Computed values

r²SCAN run on Ba3Al3TaSi2O14 (P321) finished: hole self-trapping energy = 0.96 eV, depth of the self-trapped hole's level = 2.40 eV
r²SCAN+rVV10 run on hexagonal Sr5V3O13 (P-6, No. 174) finished: hole self-trapping energy = 1.16 eV, depth of the self-trapped hole's level = 2.17 eV
r²SCAN run on rock-salt CaO (Fm-3m) finished: hole self-trapping energy = 0.18 eV, depth of the self-trapped hole's level = 1.09 eV, depth of the level of a hole self-trapped on O = 1.09 eV
r²SCAN+rVV10 run on K4(HNO3)3(NO3)4 (P1) finished: hole self-trapping energy = 0.83 eV, depth of the self-trapped hole's level = 1.79 eV
r²SCAN run on trigonal Ba5Al12SnO24 (P3, No. 143) finished: hole self-trapping energy = 0.97 eV, depth of the self-trapped hole's level = 2.10 eV
r²SCAN run on orthorhombic Sr5O4Te (Cmcm, No. 63) finished: hole self-trapping energy = 0.58 eV, depth of the self-trapped hole's level = 1.51 eV
r²SCAN+rVV10 run on Te16O33 (P1) finished: hole self-trapping energy = 1.29 eV, depth of the self-trapped hole's level = 2.45 eV
r²SCAN run on tetragonal Hf2GeSiO8 (I-4m2, No. 119) finished: hole self-trapping energy = 0.56 eV, depth of the self-trapped hole's level = 2.08 eV
r²SCAN run on Ca2As2O7 (C2/c) finished: hole self-trapping energy = 1.13 eV, depth of the self-trapped hole's level = 2.77 eV, depth of the level of a hole self-trapped on O = 2.77 eV
r²SCAN run on cubic Y2Zr2O7 (yttrium zirconate) (Fd-3m, No. 227) finished: hole self-trapping energy = 0.57 eV, depth of the self-trapped hole's level = 1.87 eV
r²SCAN run on tsumgallite (gallium oxide hydroxide) finished: hole self-trapping energy = 0.87 eV, depth of the self-trapped hole's level = 2.95 eV
r²SCAN run on Rb3Ba5TiNb3O15(O2) (P1) finished: hole self-trapping energy = 1.34 eV, depth of the self-trapped hole's level = 2.71 eV
r²SCAN+rVV10 run on monoclinic NaAgAl2O4 (Pc, No. 7) finished: hole self-trapping energy = 0.64 eV, depth of the self-trapped hole's level = 1.68 eV
r²SCAN run on tetragonal SrPbW2O8 (I-4, No. 82) finished: hole self-trapping energy = 0.38 eV, depth of the self-trapped hole's level = 1.14 eV
r²SCAN run on orthorhombic Sr3GeO4(O2) (Pbcn, No. 60) finished: hole self-trapping energy = 1.17 eV, depth of the self-trapped hole's level = 2.45 eV
r²SCAN+rVV10 run on BiAsO3 (P21/c) finished: hole self-trapping energy = 0.22 eV, depth of the self-trapped hole's level = 0.87 eV
r²SCAN run on monoclinic Ba8O(O2)7 (C2/m, No. 12) finished: hole self-trapping energy = 0.96 eV, depth of the self-trapped hole's level = 2.25 eV, depth of the level of a hole self-trapped on O = 2.25 eV
r²SCAN+rVV10 run on monoclinic Be3BPON4 (P21, No. 4) finished: hole self-trapping energy = 0.20 eV, depth of the self-trapped hole's level = 1.08 eV
r²SCAN run on orthorhombic LaYAl2O6 (Pmn21, No. 31) finished: hole self-trapping energy = 0.50 eV, depth of the self-trapped hole's level = 1.46 eV
r²SCAN run on monoclinic Ga(OH)2F (Cc, No. 9) finished: hole self-trapping energy = 1.39 eV, depth of the self-trapped hole's level = 3.15 eV
r²SCAN run on 2H-YCuO2 (P63/mmc, No. 194) finished: hole self-trapping energy = 0.19 eV, depth of the self-trapped hole's level = 0.75 eV
r²SCAN run on monoclinic K2S2O7 (potassium pyrosulphate) (C2/c, No. 15) finished: hole self-trapping energy = 1.13 eV, depth of the self-trapped hole's level = 2.73 eV, depth of the level of a hole self-trapped on O = 2.73 eV
r²SCAN+rVV10 run on triclinic Te24O49 (P1, No. 1) finished: hole self-trapping energy = 1.01 eV, depth of the self-trapped hole's level = 2.14 eV
r²SCAN run on Ba8Mo8O31(O2) (P1) finished: hole self-trapping energy = 1.26 eV, depth of the self-trapped hole's level = 2.50 eV